First-principles data

Formula	Case	Theory	Magnetic moment per atom [μB per atom]
wolframite NiWO4	spins alternating (001) planes	PBEsol	0.00